Calculated properties

Crystal, Symmetry, Method, Remark, Result
Y₃Ni₃Cu, "Cmcm, #63", r2SCAN meta-GGA, -, intensity reflection coefficient at 450 nm 57 %; intensity reflection coefficient at 550 nm 55 %; intensity reflection coefficient at 633 nm 55 %; intensity reflection coefficient at 650 nm 55 %
Fe₆AlSi, "P4/mmm, #123", r2SCAN meta-GGA, -, avg. Bader charge (Fe) -0.18 e; avg. Bader charge (Al) 1.42 e; avg. Bader charge (Si) -0.35 e
filled skutterudite YRu₄P₁₂, -, r2SCAN meta-GGA, -, electronic DOS at the Fermi energy 0.24 per eV per atom
LaMgCo₂Ge₂, "P4mm, #99", r2SCAN meta-GGA, -, μ_Co 1.05 μ_B
Rb₂Ag₂PuTe₄, "C2/m, #12", r2SCAN+rVV10, -, electron effective mass 4.20 m0
Nd2AuP3, Pnma, HSE06 hybrid DFT, 4f levels left out, computed E_g 0.00 eV
C₁₂H₁₄Cl₄N₂Pt, "P1̄, #2", r2SCAN+rVV10, -, electron effective mass 3.80 m0
MnGa2O4, C2/m, r2SCAN+U, -, valence-band separation E_v1 − E_v2 within the VBM spin channel 0.10 eV